Calculated properties

crystal	space group	system	method	result
tetragonal Pt4Si	P4/nmm	-	r²SCAN+DMFT at 600 K with a fixed double counting	relative DMFT spectral weight of the magnetic ions at the poorer gap edge (taken as 0 for no gap or a gap set by a wide band) 0.00 %
hexagonal Th3TlC2	P63/mmc	(0001) slab	GGA-PBEsol	γ_surf 0.88 J/m2
monoclinic La5V2O12	C2	-	r²SCAN+U	ΔH_f -3.42 eV atom⁻¹
hexagonal Ba3(BO3)P	P63/mmc	-	diffusion Monte Carlo on cohesion (with LDA's fixed nodes, against r²SCAN)	diffusion Monte Carlo correction to the cohesive energy -0.13 eV atom⁻¹
Ca4Se3Cl2	R-3m	-	r²SCAN+rVV10	B_0 34 GPa
monoclinic K2CoPt2S4	C2/m	-	HSE	ΔH_f -0.87 eV atom⁻¹
hexagonal YbPtIn	P-62m	-	r²SCAN	computed E_g 0.00 eV
Sr5Cr5O14	R-3m	-	r²SCAN+U	cell volume per atom 12.6 Å³ per atom
scheelite-type europium(II) molybdate	-	-	r²SCAN+U+rVV10	shear modulus 39 GPa; tensile modulus 100 GPa
beta-manganese sulfide	F-43m	-	the RPA on a second structure type (on r²SCAN's orbitals)	ΔE_RPA (rock salt − this phase) -19 meV atom⁻¹
monoclinic Al2SeS2	Cc	-	r²SCAN+rVV10	total magnetic moment per atom 0.00 μ_B/atom
Ca2FeH6	Fm-3m	-	r²SCAN	B_0 64 GPa